{"compound": "Au₄In₂Sb", "space_group": "No. 166", "system": "(101̄1) surface plane, slab thickness = 9.3 Å", "method": "r²SCAN", "remark": "doubtful: the cells may differ in a second way, such as a distortion that only some of them made, so their differences needn't come from the stated change", "γ_surf [J/m^2]": 0.48}
{"compound": "RbSr₂TaO₅", "space_group": "No. 71", "system": "(010) surface plane, slab thickness = 9.4 Å", "method": "r2SCAN+D3(BJ)-ATM", "γ_surf [J/m^2]": 1.27}
{"compound": "Sr₂PdGe₂", "space_group": "No. 12", "system": "(010) surface plane, slab thickness = 6.6 Å", "method": "HSE06", "remark": "doubtful: it includes the strain energy of another functional's geometry", "γ_surf [J/m^2]": 0.84}
{"compound": "BeCdSSe", "space_group": "No. 156", "system": "(112̄0) surface plane, slab thickness = 17.1 Å", "method": "PBEsol", "γ_surf [J/m^2]": -0.03}
{"compound": "chalcopyrite-ordered Ga₂AsSb", "system": "(110) surface plane, slab thickness = 6.3 Å", "method": "HSE06", "γ_surf [J/m^2]": 0.62}
{"compound": "Hf₆N₅", "space_group": "No. 12", "system": "(110) surface plane, slab thickness = 4.6 Å", "method": "SOGGA", "remark": "doubtful: it includes the strain energy of another functional's geometry", "γ_surf [J/m^2]": 2.61}
{"compound": "In₅PAs₄", "space_group": "No. 44", "system": "(100) surface plane, slab thickness = 6.4 Å", "method": "WC", "remark": "doubtful: it includes the strain energy of another functional's geometry", "γ_surf [J/m^2]": 0.62}
{"compound": "SnZrBr6", "space_group": "R-3", "system": "(11-20) surface, 10.2 Å film", "method": "PET-OMat-S (machine-learned potential)", "γ_surf [J/m^2]": 0.09}
{"compound": "TaW₂Mo₄", "space_group": "No. 8", "system": "(010) surface plane, slab thickness = 6.3 Å", "method": "PBEsol", "γ_surf [J/m^2]": 3.85}
{"compound": "CaMg₂S₃", "space_group": "No. 164", "system": "(101̄0) surface plane, slab thickness = 9.8 Å", "method": "HSE06", "γ_surf [J/m^2]": 1.31}
{"compound": "Sr₂Ag₂ZrS₅", "space_group": "No. 12", "system": "(010) surface plane, slab thickness = 5.8 Å", "method": "r²SCAN", "γ_surf [J/m^2]": 0.86}
{"compound": "Zr₃RhNi₂Ga₃", "space_group": "No. 189", "system": "(101̄0) surface plane, slab thickness = 12.0 Å", "method": "MACE-MPA-0 (machine-learned potential)", "γ_surf [J/m^2]": 1.93}
{"compound": "IrO₂ (iridium oxide)", "space_group": "No. 136", "system": "(100) surface plane, slab thickness = 9.0 Å", "method": "r²SCAN", "remark": "doubtful: it includes the strain energy of another functional's geometry", "γ_surf [J/m^2]": 2.38}
{"compound": "Ru₂Co₃", "space_group": "No. 71", "system": "(001) surface plane, slab thickness = 12.6 Å", "method": "r²SCAN", "γ_surf [J/m^2]": 3.00}
{"compound": "CaCu2S2", "space_group": "P-3m1", "system": "(11-20) surface, 7.7 Å film", "method": "r2SCAN+D4", "γ_surf [J/m^2]": 0.79}
{"compound": "Hf₃Se", "space_group": "No. 63", "system": "(010) surface plane, slab thickness = 10.2 Å", "method": "r2SCAN+SOC", "remark": "doubtful: it includes the strain energy of another functional's geometry", "γ_surf [J/m^2]": 2.07}
{"compound": "BeHgS₂", "space_group": "No. 31", "system": "(010) surface plane, slab thickness = 22.9 Å", "method": "PBEsol", "γ_surf [J/m^2]": 0.34}
{"compound": "NiCuSb2", "space_group": "P-3m1", "system": "(10-10) surface, 10.5 Å film", "method": "LDA", "γ_surf [J/m^2]": 0.93}
{"compound": "RuSe₂ (ruthenium diselenide)", "space_group": "No. 205", "system": "(001) surface plane, slab thickness = 6.0 Å", "method": "AM05", "remark": "doubtful: it includes the strain energy of another functional's geometry", "γ_surf [J/m^2]": 1.09}
{"compound": "ZrSb", "space_group": "No. 63", "system": "(010) surface plane, slab thickness = 5.2 Å", "method": "r²SCAN", "γ_surf [J/m^2]": 0.91}
{"compound": "Co2Ag3Cu", "space_group": "P3m1", "system": "(11-20) surface, 6.7 Å film", "method": "HSE06", "remark": "doubtful: it includes the strain energy of another functional's geometry", "γ_surf [J/m^2]": 0.77}
{"compound": "ZrTiSn", "space_group": "No. 129", "system": "(100) surface plane, slab thickness = 9.9 Å", "method": "HSE12", "remark": "doubtful: it includes the strain energy of another functional's geometry", "γ_surf [J/m^2]": 2.02}
{"compound": "Si2GeN4", "space_group": "P21/m", "system": "(010) surface, 7.4 Å film", "method": "PBEsol", "γ_surf [J/m^2]": 2.63}
{"compound": "Zr₄RuAlC₂", "space_group": "No. 187", "system": "(112̄0) surface plane, slab thickness = 6.5 Å", "method": "PET-OMat-S (machine-learned potential)", "γ_surf [J/m^2]": 1.66}